Computed values

Ba<sub>3</sub>Ir<sub>2</sub>Zn<sub>7</sub> [I4/mmm] by r²SCAN => real relative permittivity (n² − k²) at 633 nm 4.6, ε″(633 nm) 6.8
LaIrZn<sub>3</sub> [Cmcm] by r²SCAN => real relative permittivity (n² − k²) at 633 nm -8.2, ε″(633 nm) 18
La<sub>3</sub>Ir<sub>8</sub>In [R3m] by r²SCAN => real relative permittivity (n² − k²) at 633 nm -12, ε″(633 nm) 32
La<sub>6</sub>ZnN<sub>2</sub> [I4/mmm] by r2SCAN+rVV10 => real relative permittivity (n² − k²) at 633 nm -10, ε″(633 nm) 12
NbCo<sub>2</sub>Cu [P4/mmm] by r²SCAN => real relative permittivity (n² − k²) at 633 nm 5.9, ε″(633 nm) 51
CaRh<sub>4</sub>Zn<sub>8</sub> [I4/mmm] by r²SCAN => real relative permittivity (n² − k²) at 633 nm -3.4, ε″(633 nm) 10
BaCu<sub>2</sub>Ga<sub>2</sub>Al [Cmcm] by r²SCAN => real relative permittivity (n² − k²) at 633 nm -0.04, ε″(633 nm) 26
CoNiCu [P3m1] by r²SCAN => real relative permittivity (n² − k²) at 633 nm -15, ε″(633 nm) 24
BaCu<sub>2</sub>Ag [R-3m] by r²SCAN => real relative permittivity (n² − k²) at 633 nm -6.2, ε″(633 nm) 8.5
Y<sub>4</sub>SnBi<sub>3</sub> [Pm-3m] by r2SCAN+rVV10 => real relative permittivity (n² − k²) at 633 nm 5.4, ε″(633 nm) 9.4
TmRhIn [P-62m] by r²SCAN => real relative permittivity (n² − k²) at 633 nm -1.5, ε″(633 nm) 12
Ti<sub>6</sub>Ge<sub>2</sub>Si [P-62m] by r²SCAN => real relative permittivity (n² − k²) at 633 nm -3.7, ε″(633 nm) 16
Ta2Co [I4/mcm] by r²SCAN => real relative permittivity (n² − k²) at 633 nm -1.5, ε″(633 nm) 28
Y<sub>2</sub>IrSn<sub>6</sub> [Cmmm] by r²SCAN => real relative permittivity (n² − k²) at 633 nm 0.50, ε″(633 nm) 18
V6Mo5Sb [Immm] by r²SCAN => real relative permittivity (n² − k²) at 633 nm 1.4, ε″(633 nm) 31
Sr2Pd4BiSb3 [P-4m2] by r²SCAN => real relative permittivity (n² − k²) at 633 nm -7.3, ε″(633 nm) 7.2
V<sub>5</sub>W<sub>2</sub>Mo<sub>5</sub> [C2/m] by r²SCAN => real relative permittivity (n² − k²) at 633 nm -2.1, ε″(633 nm) 28
Ca<sub>2</sub>Ag<sub>3</sub>Ga<sub>4</sub>Al [P-4m2] by r²SCAN => real relative permittivity (n² − k²) at 633 nm -7.5, ε″(633 nm) 9.8
La<sub>2</sub>CuAl<sub>6</sub>Si<sub>4</sub> [R-3m] by r²SCAN => real relative permittivity (n² − k²) at 633 nm 8.2, ε″(633 nm) 19
Hf<sub>2</sub>NiPd [C2/m] by r²SCAN => real relative permittivity (n² − k²) at 633 nm -1.4, ε″(633 nm) 19
Zr<sub>2</sub>MnZn [P4/mmm] by r²SCAN => real relative permittivity (n² − k²) at 633 nm -2.4, ε″(633 nm) 17
YRh<sub>3</sub>SiB [P-6m2] by r²SCAN => real relative permittivity (n² − k²) at 633 nm -0.72, ε″(633 nm) 16
Sr<sub>6</sub>Ag<sub>2</sub>Ga [Fmmm] by r²SCAN => real relative permittivity (n² − k²) at 633 nm -9.9, ε″(633 nm) 8.4
ZrZn [Pnma] by r²SCAN => real relative permittivity (n² − k²) at 633 nm 1.4, ε″(633 nm) 21
Sc5Rh4Sn [P4/mmm] by r²SCAN => real relative permittivity (n² − k²) at 633 nm -3.6, ε″(633 nm) 15
Zr<sub>5</sub>Co<sub>2</sub>Au<sub>2</sub> [Cmce] by r²SCAN => real relative permittivity (n² − k²) at 633 nm -0.34, ε″(633 nm) 25
Hf<sub>5</sub>Rh<sub>4</sub>Cu [P4/mmm] by r²SCAN => real relative permittivity (n² − k²) at 633 nm -7.0, ε″(633 nm) 9.9
Y4In3Ga [P4/mmm] by r²SCAN => real relative permittivity (n² − k²) at 633 nm -3.0, ε″(633 nm) 27
Ca4RhP [P4/mmm] by r²SCAN => real relative permittivity (n² − k²) at 633 nm 6.9, ε″(633 nm) 10
Ba<sub>4</sub>Ta<sub>3</sub>VO<sub>12</sub> [Im-3m] by r2SCAN+U => real relative permittivity (n² − k²) at 633 nm -2.2, ε″(633 nm) 1.6
Sc<sub>5</sub>CuAu<sub>4</sub> [P4/mmm] by r²SCAN => real relative permittivity (n² − k²) at 633 nm -3.2, ε″(633 nm) 5.9
Mg<sub>4</sub>RuIrGe<sub>2</sub> [P-6m2] by r²SCAN => real relative permittivity (n² − k²) at 633 nm 0.70, ε″(633 nm) 14